First-principles data

r²SCAN run on YIr6Si4 [P-6m2] finished: bulk modulus K = 260 GPa